Calculated properties

DFT (r2SCAN) gives orthorhombic Y2InSbO7 (Imma) (at 300 kelvin) a frequency below which heat is carried (50%) of 64 cm-1 and a frequency below which heat is carried (90%) of 263 cm-1.